First-principles data

[r2SCAN] polar orthorhombic hafnium oxide [Pca21], arsenic at an interstitial site (As_i), lowest-energy state along the hop path (remark: a rival form or path lies close; not checked against measurements): defect relaxation volume in charge state -1 at EF = E_VBM = 22.5 Å^3, relaxation volume at charge -1, Fermi level at the bottom of the conduction band = 20.8 Å^3
[DD-r2SCAN] C [Fd-3m], Os on C's site, in its lowest form at each charge: defect relaxation volume in charge state +1 at EF = E_VBM = 13.8 Å^3, relaxation volume at charge +1, Fermi level at the bottom of the conduction band = 14.7 Å^3, (dE_f/dε_∥)_min over orientations, (001) biaxial strain, tension positive, q = +1, EF = E_VBM = -750 meV/%, max. slope of formation energy vs. (001) biaxial tensile strain across orientational variants of the defect, q = +1, EF = VBM = -671 meV/%, lowest slope of formation energy vs. tensile strain among defect orientations, uniaxial stress along [110], charge +1, Fermi level at the valence band maximum = -371 meV/%, strain coefficient of the formation energy (tension positive) for uniaxial loading along [110] with free lateral relaxation, most positive over orientations, charge +1, Fermi level at EV = -332 meV/%
[RPBE] MnP-type nickel monosilicide [Pnma], pair made of the nickel vacancy and a substitutional chromium impurity at the nickel site (V_Ni–Cr_Ni), lowest-energy state along the hop path (remark: a rival form or path lies close; not checked against measurements): relaxation volume = -1.6 Å^3
[HSE06] alpha-gallium nitride, pair made of the nitrogen vacancy and a substitutional oxygen impurity at the nitrogen site (V_N–O_N), most stable configuration of each charge state (remark: not checked against measurements): relaxation volume in charge state 0 = -1.3 Å^3, slope of the defect formation energy versus biaxial strain in the (001) plane (tensile positive) for charge state 0 = 26 meV/%, rate of change of the formation energy with uniaxial-stress tensile strain along [100], q = 0, lowest value over orientations = -37 meV/%, dE_f/dε for uniaxial stress ∥ [100] (ε > 0 in tension, q = 0, max. over orientations) = 100 meV/%
[HSE06] InGaZnO4 [P2/m], W on Ga's site, with its cations ordered, in its lowest form at each charge (remark: not checked against measurements): defect relaxation volume in charge state +3 at EF = E_VBM = 16.9 Å^3, relaxation volume at charge +3, Fermi level at the bottom of the conduction band = 28.0 Å^3, biaxial strain coefficient of the formation energy ((001) plane, tensile strain positive) in charge state +3, Fermi energy at the valence-band maximum = 103 meV/%, slope of defect formation energy vs. tensile strain, uniaxial stress along [100], charge +3, Fermi level at the valence band edge = 1 meV/%
[r2SCAN] β-silicon nitride, tantalum at an interstitial site (Ta_i), most stable configuration of each charge state (remark: not checked against measurements): relaxation volume in charge state 0 = 4.3 Å^3
[r2SCAN] silicon-I, substitutional chromium atom (Cr_Si), most stable configuration of each charge state: relaxation volume in charge state 0 = 3.4 Å^3, slope of the defect formation energy versus biaxial strain in the (001) plane (tensile positive) for charge state 0 = -26 meV/%, ∂E_form/∂ε for [110] uniaxial loading with free lateral relaxation, tensile strain positive, charge 0 = -12 meV/%
[r2SCAN] Cu (copper) [Fm-3m], diffusion of interstitial nitrogen, highest saddle point along the three-dimensional migration path, N with 4 Cu in its first coordination shell (remark: rough, from a coarse k-mesh): relaxation volume = 13.3 Å^3
[r2SCAN] wurtzite aluminum nitride, substitutional zinc impurity at the aluminum site (Zn_Al), most stable configuration of each charge state (remark: not checked against measurements): relaxation volume in charge state 0 = 3.4 Å^3, slope of the defect formation energy versus biaxial strain in the (001) plane (tensile positive) for charge state 0 = -126 meV/%, ∂E_form/∂ε for [100] uniaxial loading with free lateral relaxation, tensile strain positive, charge 0 = -45 meV/%
[DD-r2SCAN] monoclinic zirconia [P21/c], substitutional lead impurity at the zirconium site (Pb_Zr), most stable configuration of each charge state (remark: not checked against measurements): relaxation volume in charge state 0 = 3.4 Å^3, slope of the defect formation energy versus biaxial strain in the (001) plane (tensile positive) for charge state 0 = -43 meV/%, ∂E_form/∂ε for [100] uniaxial loading with free lateral relaxation, tensile strain positive, charge 0 = -13 meV/%
[r2SCAN] fcc silver, cobalt-vacancy complex (V_Ag–Co_Ag), lowest-energy state along the hop path (remark: a rival form or path lies close; the same calculation in PBEsol missed its lab check): relaxation volume = -10.1 Å^3
[r2SCAN] beta-gallium oxide [C2/m], substitutional antimony impurity at the gallium site (Sb_Ga), most stable configuration of each charge state (remark: not checked against measurements): relaxation volume in charge state 0 = 15.1 Å^3, slope of the defect formation energy versus biaxial strain in the (001) plane (tensile positive) for charge state 0 = -254 meV/%, ∂E_form/∂ε for [100] uniaxial loading with free lateral relaxation, tensile strain positive, charge 0 = -53 meV/%
[r2SCAN] W (tungsten) [Pm-3n], hydrogen at an interstitial site (H_i), competing low-energy geometry, H–W coordination number 4, d(H–nearest ideal W site) = 1.79 Å (remark: rough, from a coarse k-mesh): relaxation volume = 2.5 Å^3
[HSE06] hafnon (hafnium silicate), pair made of the silicon vacancy and a substitutional phosphorus impurity at the silicon site (V_Si–P_Si), most stable configuration of each charge state (remark: not checked against measurements): relaxation volume in charge state 0 = 2.1 Å^3
[r2SCAN] CuAl2 (copper dialuminide) [I4/mcm], bound N–vacancy pair, with the vacancy on the Cu site,, nearest neighbors of N: 4 Al (remark: rough, from a coarse k-mesh): relaxation volume = 0.2 Å^3
[r2SCAN] CuAu-I ordered In0.5Ga0.5As [P-4m2], substitutional oxygen impurity at the arsenic site (O_As), ordered phase of the alloy, minimum-energy defect configuration at each q (remark: not checked against measurements): defect relaxation volume in charge state +1 at EF = E_VBM = -11.6 Å^3, relaxation volume at charge +1, Fermi level at the bottom of the conduction band = 3.8 Å^3, biaxial strain coefficient of the formation energy ((001) plane, tensile strain positive) in charge state +1, Fermi energy at the valence-band maximum = -10 meV/%, strain coefficient of the formation energy (tension positive) for uniaxial loading along [100] of the tetragonal cell with free lateral relaxation, most negative or least positive over orientations, charge +1, Fermi level at EV = -49 meV/%, maximum strain derivative of the defect formation energy over orientations, uniaxial tension along [100] of the tetragonal cell, charge state +1, Fermi level at the VBM = 39 meV/%
[DD-r2SCAN] cubic scandium oxide, pair made of the oxygen vacancy and a substitutional fluorine impurity at the oxygen site (V_O–F_O), most stable configuration of each charge state (remark: not checked against measurements): relaxation volume in charge state 0 = 2.5 Å^3
[DD-r2SCAN] zinc-blende Si0.5Ge0.5 [F-43m], substitutional tantalum impurity at the silicon site (Ta_Si), ordered phase of the alloy, minimum-energy defect configuration at each q (remark: not checked against measurements): relaxation volume in charge state 0 = 10.9 Å^3, lower bound over defect orientations of the formation energy change per unit tensile biaxial strain in the (001) plane, defect charge 0 = -91 meV/%, biaxial strain coefficient of the defect formation energy ((001) plane, tensile positive), highest value over all orientations, charge state 0 = -48 meV/%, rate of change of the formation energy with uniaxial-stress tensile strain along [110], q = 0, lowest value over orientations = -44 meV/%, dE_f/dε for uniaxial stress ∥ [110] (ε > 0 in tension, q = 0, max. over orientations) = -23 meV/%
[PBEsol] B2 nickel monoaluminide, substitutional niobium impurity at the aluminum site (Nb_Al) (remark: not checked against measurements): relaxation volume = 6.6 Å^3, slope of the defect formation energy versus biaxial strain in the (001) plane (tensile positive) = -49 meV/%, slope of defect formation energy vs. axial tensile strain, uniaxial stress in the [100] direction = -15 meV/%
[HSE06] 4H-silicon carbide [P63mc], pair made of a substitutional oxygen impurity at the carbon site and a substitutional boron impurity at the carbon site (O_C–B_C), most stable configuration of each charge state (remark: not checked against measurements): defect relaxation volume in charge state -1 at EF = E_VBM = 7.6 Å^3, relaxation volume at charge -1, Fermi level at the bottom of the conduction band = 7.2 Å^3, biaxial strain coefficient of the formation energy ((001) plane, tensile strain positive) in charge state -1, Fermi energy at the valence-band maximum = -118 meV/%, lowest slope of formation energy vs. tensile strain among defect orientations, uniaxial stress along [100], charge -1, Fermi level at the valence band maximum = -128 meV/%, strain coefficient of the formation energy (tension positive) for uniaxial loading along [100] with free lateral relaxation, most positive over orientations, charge -1, Fermi level at EV = 108 meV/%
[DD-r2SCAN] hexagonal lanthanum oxide, pair made of hydrogen at an interstitial site and a substitutional silicon impurity at the lanthanum site (H_i–Si_La), most stable configuration of each charge state (remark: not checked against measurements): defect relaxation volume in charge state -2 at EF = E_VBM = 6.9 Å^3, relaxation volume at charge -2, Fermi level at the bottom of the conduction band = 6.0 Å^3, biaxial strain coefficient of the formation energy ((001) plane, tensile strain positive) in charge state -2, Fermi energy at the valence-band maximum = -94 meV/%, lowest slope of formation energy vs. tensile strain among defect orientations, uniaxial stress along [100], charge -2, Fermi level at the valence band maximum = -40 meV/%, strain coefficient of the formation energy (tension positive) for uniaxial loading along [100] with free lateral relaxation, most positive over orientations, charge -2, Fermi level at EV = -4 meV/%
[PBEsol] MgO [Fm-3m], interstitial Ni, in the lowest form on its migration path (remark: not checked against measurements): relaxation volume in charge state 0 = 23.5 Å^3
[DD-r2SCAN] Si2N2O [Cmc21], vacancy of O next to a vacancy of O, in its lowest form at each charge (remark: not checked against measurements): defect relaxation volume in charge state +2 at EF = E_VBM = -6.6 Å^3, relaxation volume at charge +2, Fermi level at the bottom of the conduction band = 13.7 Å^3, biaxial strain coefficient of the formation energy ((001) plane, tensile strain positive) in charge state +2, Fermi energy at the valence-band maximum = 225 meV/%, slope of defect formation energy vs. tensile strain, uniaxial stress along [100], charge +2, Fermi level at the valence band edge = 251 meV/%
[DD-r2SCAN] zincite (zinc oxide), substitutional molybdenum impurity at the zinc site (Mo_Zn), most stable configuration of each charge state (remark: not checked against measurements): defect relaxation volume in charge state +2 at EF = E_VBM = 11.2 Å^3, relaxation volume at charge +2, Fermi level at the bottom of the conduction band = 16.1 Å^3, biaxial strain coefficient of the formation energy ((001) plane, tensile strain positive) in charge state +2, Fermi energy at the valence-band maximum = -204 meV/%, slope of defect formation energy vs. tensile strain, uniaxial stress along [100], charge +2, Fermi level at the valence band edge = -56 meV/%